DFT results

formula  symmetry  case  theory  remark  result
orthorhombic Al4 Li2 Mo1 Ru1  #65  -  r²SCAN  -  volumetric mass density 4.75 g/cc; atomization energy per atom 3.95 eV atom⁻¹; density of states at the Fermi energy 0.16 per eV per atom
Ca2V2O7  C2/m  -  r²SCAN  -  high-frequency dielectric constant 3.49; lowest optic-mode frequency ω_opt,min 119 1/cm; highest zone-centre phonon wavenumber with the longitudinal-optical (LO) correction 992 1/cm; reciprocal effective permittivity for polarons (1/ε∞ − 1/ε0) 0.175
monoclinic Bi1 Nb1 O6 Sr2  #14  -  r²SCAN  -  volumetric mass density 6.48 g/cc; formation energy ΔEcp relative to the most competing phases 39 meV/atom; atomization energy per atom 5.63 eV atom⁻¹
monoclinic N21 Si17  #12  -  r²SCAN  -  electron density-of-states effective mass 1.73 m₀; electron effective mass in the lightest direction 0.88 m₀; energy separation to the next conduction band at the CBM 0.23 eV; hole DOS mass 6.24 m₀; minimum eigenvalue of the hole effective-mass tensor 1.73 m₀; vertical energy spacing from the valence band edge to the next band below 0.00 eV
Ca4Yb  P63/mmc  -  r2SCAN+rVV10  -  net magnetization 0.07 Bohr magnetons per atom
rhombohedral Lu1 O1 P1 Zn1  #166  -  HSE  -  calculated minimum direct energy gap 1.82 eV
hexagonal B2 Mg3  #194  -  r2SCAN, for the best-conducting or the mean polarisation  -  lowest plasmon energy (best-conducting or mean polarization) 5.30 eV
LiSbTeO6  R3  -  r²SCAN  -  formation energy ΔEcp relative to the most competing phases 17 meV/atom; atomization energy per atom 4.03 eV atom⁻¹
trigonal F6 Li1 Na1 Zr1  #162  -  r²SCAN  without LO-TO splitting  highest-frequency Γ mode without LO–TO splitting 613 1/cm
HfGeO4  I41/a  -  r²SCAN  without LO-TO splitting  highest-frequency Γ mode without LO–TO splitting 800 1/cm
Ca3AsN  Pnma  -  HSE  -  net magnetization 0.00 Bohr magnetons per atom
tetragonal Ba1 Bi1 Cl1 Mg1  #129  temperature: 300, bands: hse06, carriers: electrons, doping: 19  strained cells' stresses (r2SCAN+rVV10)  -  longitudinal elastic constant supplied to AMSET 61 GPa
Ba3SrPtHg3  R-3m  -  r2SCAN+rVV10  -  cell volume per atom 31.7 A^3/atom
tetragonal Bi1 Li1 Sr1 Te1  #139  -  r2SCAN+rVV10  -  lowest plasma energy ħω_p over all polarisations 0.11 eV; total solar absorptance of a smooth, flat surface 46 %; localised surface plasmon Q factor (−ε1/ε2) for 633 nm light 0.00; optical reflectance for 633 nm light 59 %
Cu3Au-type Pt3Ge  -  -  r²SCAN  -  cell volume per atom 15.2 A^3/atom
tetragonal Ba2 Bi2 K4 O1  #139  -  r2SCAN+rVV10  -  ΔHf -1.17 eV atom⁻¹